r2SCAN+rVV10 with HSE06 band edges predicts that silver substituting for antimony (AgSb) in orthorhombic antimony selenide (4c Wyckoff site, 6 Se neighbors, mean distance 2.95 Å) (remark: a lower state may be missing; a charge may not be stable; such peaks were too low in GaN) has an emission peak energy for radiative electron capture in charge state -1 of 0.73 eV.
r2SCAN with HSE06 band edges predicts that Ti on Zn's site in zinc-blende ZnS (F-43m) (remark: such peaks were too low in GaN; this method missed its lab check on levels) has an emission peak energy for radiative hole capture in charge state 0 of 1.56 eV.
r2SCAN with HSE06 band edges predicts that a palladium interstitial (Pd_{i}) in normal spinel magnesium aluminate (remark: a lower state may be missing; such peaks were too low in GaN) has an emission peak energy for radiative hole capture in charge state 0 of 2.65 eV.
r2SCAN+rVV10 with HSE06 band edges gives palladium substituting for zinc (PdZn) in sphalerite zinc telluride (remark: such peaks were too low in GaN) an emission peak energy for radiative electron capture in charge state 0 of 1.23 eV.
r2SCAN with HSE06 band edges + a polaron self-interaction correction predicts that Cu on Al's site in InAl3P4 (P-43m) (an ordered alloy) (remark: such peaks were too low in GaN; this method missed its lab check on levels) has an emission peak energy for radiative electron capture in charge state -1 of 0.78 eV.
r2SCAN with HSE06 band edges gives Ir on Sc's site in cubic Sc2O3 (Ia-3) (on the 8a site with 6 O neighbours at a mean 2.12 Å) (remark: such peaks were too low in GaN) an emission peak energy for radiative electron capture in charge state +1 of 2.57 eV.
r2SCAN with HSE06 band edges gives platinum substituting for indium (PtIn) in InAl7N8 (Cm) (ordered phase of the alloy) (remark: such peaks were too low in GaN) an emission peak energy for radiative electron capture in charge state +1 of 2.29 eV.
r2SCAN with HSE06 band edges predicts that iron substituting for silicon (FeSi) in silicon carbodiimide nitride (Aea2) (remark: such peaks were too low in GaN; this method missed its lab check on levels) has an emission peak energy for radiative hole capture in charge state -2 of 3.55 eV.